First-principles data

monoclinic NiRh$_2$B$_2$ [C2/c, #15]
functional: DFT (r2SCAN)
single-crystal elastic constant C44: 109 GPa
single-crystal elastic constant C55: 95.0 GPa
single-crystal elastic constant C66: 83.4 GPa
single-crystal elastic constant C15: 7.4 GPa
single-crystal elastic constant C25: 18.3 GPa
single-crystal elastic constant C35: -3.4 GPa

cubic CoNiCuGa [F-43m, #216]
functional: DFT (r2SCAN)
ħω_p: 5.05 eV
RMS Fermi velocity: 5.36 ×10⁵ m/s
product of electrical resistivity ρ and carrier mean free path λ: 10.6 ×10⁻¹⁶ Ω m²

Ba2Pd6GeBi [C2/m]
functional: DFT (r2SCAN)
ΔH$_f$: -0.6 eV atom⁻¹

Pd2Pt9Zn [P4/mmm]
functional: DFT (r2SCAN)
Bader volume averaged over Pd sites: 13.5 Å3
Bader volume averaged over Pt sites: 16.0 Å3
Bader volume averaged over Zn sites: 9.6 Å3

tetragonal CaLaSn [I4/mmm, #139]
functional: DFT (r2SCAN)
number of electrons in occupied 5p states per Sn atom: 3.6
barycentre of the filled part of the Sn 5p band referenced to the Fermi energy: -1.45 eV

monoclinic HfTiPd$_2$Sn$_2$ [Pm, #6]
functional: DFT (r2SCAN)
number of electrons in occupied 5d states per Hf atom: 2.9
occupied Hf 5d band center relative to the valence band maximum: -2.35 eV
number of electrons in occupied 3d states per Ti atom: 2.7
occupied Ti 3d band center relative to the valence band maximum: -1.56 eV
number of electrons in occupied 4d states per Pd atom: 9.2
occupied Pd 4d band center relative to the valence band maximum: -4.07 eV

tetragonal BaPr$_2$ZnO$_5$ [I4/mcm, #140]
functional: DFT (r2SCAN)
remark: 4f levels left out
band-gap shift per unit pressure: -7.7 meV/GPa
theoretical hydrostatic deformation potential of the gap (dE_g/dlnV): 0.96 eV
theoretical a$_V$ (lowest direct gap): -0.05 eV
incompressibility K: 125 GPa

orthorhombic Y$_2$FeIr$_2$ [Immm, #71]
functional: DFT (r2SCAN)
maximum integrated spin magnetization within an atomic sphere: 3.06 μB

Rb2CdPuS4 [P2/m]
functional: r2SCAN+rVV10
average electron effective mass: 4.50 m_e

tetragonal BaCoNiGe$_2$ [I-4m2, #119]
functional: r2SCAN + spin-orbit coupling
anisotropy constant K: 0.098 MJ/m³
magnetic anisotropy energy (MAE): 0.062 meV per magnetic atom

monoclinic KLiRhF$_5$ [C2/c, #15]
functional: DFT (r2SCAN)
Bader volume averaged over K sites: 18.9 Å3
Bader volume averaged over Li sites: 3.1 Å3
Bader volume averaged over Rh sites: 12.1 Å3
Bader volume averaged over F sites: 15.5 Å3

tetragonal LaRhPdIn$_2$ [P4/nmm, #129]
functional: DFT (r2SCAN)
Bader volume averaged over La sites: 23.6 Å3
Bader volume averaged over Pd sites: 24.9 Å3
Bader volume averaged over Rh sites: 22.1 Å3
Bader volume averaged over In sites: 20.8 Å3

tetragonal MgPd$_{14}$Bi [P4/mmm, #123]
functional: DFT (r2SCAN)
Fermi-level density of states g(E$_F$) in the presence of SOC: 1.09 per eV per atom

tetragonal Zn$_2$InSb$_2$ [I4/mmm, #139]
functional: r2SCAN+rVV10
ε$_2$ at 0.5 eV excluding the intraband (Drude) term: 53
ε$_2$ at 0.75 eV excluding the intraband (Drude) term: 27
ε$_2$ at 1 eV excluding the intraband (Drude) term: 12
ε$_2$ at 1.25 eV excluding the intraband (Drude) term: 9.9
ε$_2$ at 1.5 eV excluding the intraband (Drude) term: 14
ε$_2$ at 2 eV excluding the intraband (Drude) term: 19

Ti6GaN [R-3]
functional: DFT (r2SCAN)
remark: metallic, and in good metals electrons carry most of the heat
Wiedemann–Franz electronic thermal conductivity at 300 K: 8.5 W/m-K
bulk/shear modulus ratio: 1.99
longitudinal wave speed c$_L$: 6.73 km/s
transverse sound velocity: 3.69 km/s
mean sound velocity v$_m$: 4.12 km/s
θ$_{Debye}$: 495 K
minimum phonon thermal conductivity: 1.3 W/m-K

Y3Ir2Cu [Pnma]
functional: DFT (r2SCAN)
Bader volume averaged over Y sites: 16.1 Å3
Bader volume averaged over Ir sites: 32.2 Å3
Bader volume averaged over Cu sites: 16.6 Å3

K3UF7 [I41/a]
functional: r2SCAN+U
μ$_{0M}$: 0.12 T

orthorhombic Sc$_4$PdGe$_3$ [Pmm2, #25]
functional: DFT (r2SCAN)
density of states at the Fermi level: 0.59 per eV per atom

SrMoF6 [P312]
functional: r2SCAN+U
μ$_{0M}$: 0.17 T

triclinic FrHS$_2$O$_7$ [P-1, #2]
functional: r2SCAN + spin-orbit coupling
r2SCAN+SOC band gap: 6.09 eV

tetragonal Pd$_5$InSi [P4/mmm, #123]
functional: DFT (r2SCAN)
ε$_2$ at 0.5 eV excluding the intraband (Drude) term: 23
ε$_2$ at 0.75 eV excluding the intraband (Drude) term: 27
ε$_2$ at 1 eV excluding the intraband (Drude) term: 43
ε$_2$ at 1.25 eV excluding the intraband (Drude) term: 23
ε$_2$ at 1.5 eV excluding the intraband (Drude) term: 22
ε$_2$ at 2 eV excluding the intraband (Drude) term: 26

Ag5ScSe4 [C2/m]
functional: hybrid DFT (HSE06)
theoretical electronic band gap: 0.2 eV

monoclinic BiOsSe [P2$_1$/c, #14]
functional: DFT (r2SCAN)
energy above hull (E$_{hull}$): 205 meV per atom
E$_{coh}$ per atom: 4.34 eV atom⁻¹
density: 12.37 g cm⁻³
ΔH$_f$ (incl. SOC): 0.006 eV atom⁻¹
measured: density = 12.54 g/cm³ (arsenopyrite type, 298 K, X-ray density)

FeCoIrAl [F-43m], 193Ir Mössbauer spectrum
functional: DFT (r2SCAN)
Ir isomer shift δ (vs. Ir metal): 0.63 mm/s
electric quadrupole splitting at the iridium nucleus: 0.00 mm/s